Computed values

compound  space group  case  functional  remark  result  measured
Cu2Ge  Fm-3m  -  MS0  -  ΔHf 0.1 eV per atom  -
CsCl-type VRu  -  +1.5% [111] uniaxial strain  LAK  -  density of states within about 0.2 eV of the Fermi energy 1.563 states/eV per atom; average Fermi velocity 3.046 10⁵ m/s; E(ε) − E(0) 2.214 meV atom⁻¹; axial stress under uniaxial loading (tensile positive) 3.648 GPa  -
K2NaH3F6  C2/m  -  r2SCAN+D4  -  mean high-frequency relative permittivity 1.697; long-wavelength refractive index n∞ averaged over polarisation directions 1.303  -
V3Mo2  R-3m  -  GGA-PBEsol  -  K0 230 GPa  -
Ru2AlNi  Pmm2  -  MS1  -  density of states within about 0.2 eV of the Fermi energy 0.591 states/eV per atom; average Fermi velocity 3.523 10⁵ m/s  -
Ni3InSnSe2  R-3m  -  PBEsol+DMFT  -  maximum long-time d-shell magnetic moment in the paramagnetic phase 0.065 μB; largest equal-time local magnetic moment of any d shell 0.979 μB; quasiparticle mass enhancement 1.231  -
rhombohedral graphite (C)  R-3m  +2% uniaxial strain along [11-20]  r2SCAN+rVV10  -  lattice parameter c 10.05 angstrom; mass density 2.244 g/cm3; average distance from each atom to its closest neighbor 1.417 angstrom; d_min(C–first shell) 1.417 angstrom; longest C–neighbour distance in the first coordination sphere 1.436 angstrom; mean ε_trans -0.067 %  unstrained C (hexagonal (graphite), P63/mmc): density 2.25 g/cm³; unstrained C (rhombohedral graphite, R-3m): a = 2.46, c = 10.061 Å (hexagonal axes, X-ray diffraction)
Sr3OS2  P-3m1  -  DFT-LDA  -  lowest optical-branch frequency at the BZ center (negative for an imaginary mode) 87.04 cm^-1; mean high-frequency relative permittivity 4.876; long-wavelength refractive index n∞ averaged over polarisation directions 2.208; birefringence (ne − no) -0.005  -
W2RuAg  Cmmm  -  optB88-vdW  -  volume 16 Å3/atom  -
TaZn2Al  P4/mmm  -  r²SCAN  -  mass density 9.435 g/cm3; average distance from each atom to its closest neighbor 2.749 angstrom; unit-cell edge length a 3.888 angstrom; lattice parameter c 3.943 angstrom; mean Ta-site bond distance (CN = 12) 2.762 angstrom  -
PdSnIn2  Cmmm  -  r2SCAN+SOC  -  volume 25 Å3/atom  -
LaSc2AlN4  R3m  -  GGA-PBEsol  without LO-TO splitting  maximum zone-center phonon frequency (no LO-TO splitting) 617 cm^-1  -